Simulation summary

| formula | system | method | remark | energy of mixing from BN and AlN as such sheets [meV/atom] |
|---|---|---|---|---|
| AlB3N4 | sheet | DFT-PBE | doubtful: the cell and its end members may not have kept one structure | 267.3 |
| AlBN2 | sheet | DFT-PBEsol | doubtful: it includes the strain energy of another functional's geometry | 284.8 |
| Al3BN4 | atomically thin sheet | rSCAN | doubtful: it includes the strain energy of another functional's geometry | 205.8 |